{"formula": "YAl", "case": "(001) film, about 11 Å thick, with Ga for the outermost Al", "xc": "DFT-LDA", "electron work function [eV]": 3.59}
{"formula": "Ag3Br2Cl2(110) surface", "sg": "P-1", "case": "9.2 Å thick film", "xc": "r2SCAN+SOC", "electron work function [eV]": 6.39}
{"formula": "BiSn3Cu2Au2(11-20) surface", "sg": "P3m1", "case": "8.6 Å thick film", "xc": "HSE", "electron work function [eV]": 4.48}
{"formula": "Sc2ZnN", "sg": "Cmcm", "case": "(110) surface, 9.3 Å film", "xc": "HSE", "electron work function [eV]": 2.70}
{"formula": "Ga2CuPdCa(100) surface", "sg": "I-4m2", "case": "8.5 Å thick film", "xc": "GGA-PBEsol", "electron work function [eV]": 3.85}
{"formula": "Ni8ScP2(001) surface", "sg": "C2/m", "case": "20.2 Å thick film", "xc": "vdW-DF-cx", "electron work function [eV]": 4.54}
{"formula": "molybdenum diphosphide(100) surface", "sg": "Cmc21", "case": "4.7 Å thick film", "xc": "r2SCAN+rVV10", "electron work function [eV]": 4.41}
{"formula": "WSi", "case": "(101) film, about 11 Å thick, with C for the outermost Si", "xc": "HSE", "electron work function [eV]": 4.99}
{"formula": "Sn2TaSe6", "sg": "C2/m", "case": "2D form, 2-layer slab", "xc": "HSE06+D3(BJ)", "electron work function [eV]": 5.32}
{"formula": "Fe2GdB2(101) surface", "sg": "I4/mmm", "case": "10.0 Å thick film", "xc": "rev-vdW-DF2+U+SOC", "electron work function [eV]": 5.02}
{"formula": "RhHfAs(001) surface", "sg": "Pnma", "case": "11.3 Å thick film", "xc": "HSE", "electron work function [eV]": 3.96}
{"formula": "Ga2Ag3(10-11) surface", "sg": "R-3", "case": "12.0 Å thick film", "xc": "MS-PBEl", "electron work function [eV]": 4.23}
{"formula": "V2TiHfSe8", "case": "neutral hafnium on the vanadium site in a sheet, periodic cell with 36 atoms", "xc": "GGA-PBEsol", "remark": "doubtful", "electron work function [eV]": 5.27}
{"formula": "Ca5Sr4Ba4(100) surface", "sg": "I4/m", "case": "22.2 Å thick film", "xc": "r²SCAN", "electron work function [eV]": 2.32}
{"formula": "Cu4Co", "case": "(0001) slab, ~10 Å slab cut parallel to the {111} planes of the cubic parent structure", "xc": "GGA-PBEsol", "electron work function [eV]": 4.93}
{"formula": "niobium ditelluride", "sg": "P63/mmc", "case": "2D form, 3-layer slab", "xc": "r²SCAN", "electron work function [eV]": 4.73}
{"formula": "RhMoTi3(001) surface", "sg": "Cmcm", "case": "4.4 Å thick film", "xc": "r²SCAN", "electron work function [eV]": 4.29}
{"formula": "VMg5O6(010) surface", "sg": "C2/m", "case": "9.0 Å thick film", "xc": "mBEEF", "electron work function [eV]": 3.31}
{"formula": "Ga5Co2La(010) surface", "sg": "Immm", "case": "17.1 Å thick film", "xc": "HSE", "electron work function [eV]": 3.94}
{"formula": "AuCaAs", "case": "(11-20) slab, ~11 Å thick, indexed on the ordered crystal's axes, outermost As replaced by Bi", "xc": "r²SCAN", "remark": "doubtful", "electron work function [eV]": 3.61}
{"formula": "triiron boride(010) surface", "sg": "Pnma", "case": "13.0 Å thick film", "xc": "HSE", "remark": "doubtful", "electron work function [eV]": 3.57}
{"formula": "Zn5Ag2Ni(100) surface", "sg": "I4/mmm", "case": "6.0 Å thick film", "xc": "HSE", "electron work function [eV]": 4.49}
{"formula": "iron indium sulfide(101) surface", "sg": "I-42m", "case": "9.9 Å thick film", "xc": "GGA-PBEsol", "electron work function [eV]": 4.97}
{"formula": "NiSnSb", "sg": "R-3m", "case": "(0001) surface, 14.1 Å film", "xc": "r2SCAN+rVV10", "electron work function [eV]": 4.65}
{"formula": "GeRhTe3", "case": "neutral rhodium on the tellurium site in a sheet, periodic cell with 30 atoms", "xc": "GGA-PBEsol", "remark": "doubtful: a missing or small moment may come from starting with too little spin, or none", "electron work function [eV]": 5.03}
{"formula": "TaTiCN(11-20) surface", "sg": "R3m", "case": "9.2 Å thick film", "xc": "HSE", "electron work function [eV]": 3.56}
{"formula": "MnTaTi2(110) surface", "sg": "P4/mmm", "case": "16.8 Å thick film", "xc": "rev-vdW-DF2", "electron work function [eV]": 4.63}
{"formula": "Ta2TiC2(110) surface", "sg": "C2/c", "case": "17.7 Å thick film", "xc": "r²SCAN", "electron work function [eV]": 3.75}
{"formula": "VWS4", "sg": "Pmma", "case": "2D form, 1L", "xc": "r²SCAN", "electron work function [eV]": 5.98}
{"formula": "Ni6HfGe6(10-11) surface", "sg": "P6/mmm", "case": "7.6 Å thick film", "xc": "r²SCAN", "electron work function [eV]": 4.72}
{"formula": "Sr3InAlSi2", "sg": "Imm2", "case": "(010) surface, 9.5 Å film", "xc": "HSE", "electron work function [eV]": 3.15}
{"formula": "Rh2W(001) surface", "sg": "I41/amd", "case": "17.2 Å thick film", "xc": "SG4", "electron work function [eV]": 4.89}